Calculated properties

Formula & Space group & System & Functional & ρ$_{calc}$ [g/cm3] & E$_{coh}$ [eV atom⁻¹] & experimental value \\
\hline
hexagonal LiVO$_{2}$ & #194 & treated as non-magnetic & r²SCAN & 4.63 & 5.57 & LiVO2 (R-3m): density = 4.4 g/cm³ \\